Calculated properties

[PBEsol] Al2Si2S3O3 (space group P1, #1) (remark: doubtful: the cell and its end members may not have kept one structure): ΔE_mix vs. P-31m AlSiO3 and P-31m AlSiS3 = 98.65 meV atom⁻¹